Q: What does MS0 give for AuFr$_{4}$Br$_{3}$ (space group Cmmm, no. 65)?
A: The m$_{h}$* (harmonic average over directions) is 1.735 m_0.

Q: What does TASK give for Al2GeTe (space group I-42d)?
A: The m$_{h}$* (harmonic average over directions) is 0.272 m_0.

Task: estimate the r²SCAN result for ordered Mg$_{0.5}$Cd$_{0.5}$GeP$_{2}$ (space group I$\bar{4}$, no. 82).
Answer: m$_{h}$* (harmonic average over directions) 0.285 m_0

Task: estimate the GGA-PBEsol result for InLiTe$_{2}$ (space group P3m1, no. 156).
Answer: m$_{h}$* (harmonic average over directions) 0.370 m_0

Q: What does rev-vdW-DF2 give for ordered Mg$_{0.5}$Zn$_{0.5}$GeAs$_{2}$ (space group Pc, no. 7)?
A: The m$_{h}$* (harmonic average over directions) is 0.094 m_0.

Q: What does r²SCAN give for NbRb$_{2}$SeBr$_{4}$Cl (space group I4mm, no. 107) (remark: doubtful)?
A: The m$_{h}$* (harmonic average over directions) is 1.316 m_0.

Task: estimate the GGA-PBEsol result for HgAg$_{2}$SiOTe$_{3}$ (space group Cm, no. 8) (remark: doubtful: the gap is so narrow that the bands may be inverted).
Answer: m$_{h}$* (harmonic average over directions) 0.311 m_0

Q: What does r²SCAN give for SrCO$_{3}$ (space group R3m, no. 160)?
A: The m$_{h}$* (harmonic average over directions) is 1.870 m_0.

Q: What does revTPSS give for AlB$_{4}$P$_{3}$As$_{2}$ (space group R3m, no. 160) (remark: doubtful: the gap is so narrow that the bands may be inverted)?
A: The m$_{h}$* (harmonic average over directions) is 0.376 m_0.

Q: What does GGA-PBEsol give for Al$_{2}$Ga$_{2}$BP$_{5}$ (space group R3m, no. 160)?
A: The m$_{h}$* (harmonic average over directions) is 0.277 m_0, the polycrystalline shear modulus in the Voigt-Reuss-Hill approximation is 53.05 GPa, the isotropic Young's modulus in the Voigt–Reuss–Hill (VRH) scheme is 133.8 GPa, the C11 is 162.1 GPa and the C12 is 55.35 GPa.

Q: What does r²SCAN give for Zn4Se3SF4 (space group P1) (remark: doubtful)?
A: The m$_{h}$* (harmonic average over directions) is 1.195 m_0.

Q: What does r²SCAN give for CdAg$_{2}$SiTe$_{4}$ (space group I$\bar{4}$2m, no. 121)?
A: The m$_{h}$* (harmonic average over directions) is 0.206 m_0.

Q: What does r²SCAN give for CaFeOSe (space group P21) (remark: doubtful)?
A: The m$_{h}$* (harmonic average over directions) is 5.947 m_0.

Q: What does r²SCAN give for ordered NaBeAs$_{0.25}$P$_{0.75}$ (space group I4mm, no. 107)?
A: The m$_{h}$* (harmonic average over directions) is 0.367 m_0, the highest zone-center phonon frequency of the computed cell is 588.1 cm^-1 and the ΔE$_{mix}$ vs. P4/nmm NaBeP and P4/nmm NaBeAs is 1.765 meV/atom.

Q: What does HLE16 give for BiAu$_{2}$LiCl$_{6}$ (space group R$\bar{3}$, no. 148) (remark: doubtful)?
A: The m$_{h}$* (harmonic average over directions) is 2.970 m_0.

Q: What does optB88-vdW give for K$_{2}$N$_{3}$Br (space group P4/mbm, no. 127) (remark: doubtful)?
A: The m$_{h}$* (harmonic average over directions) is 1.820 m_0.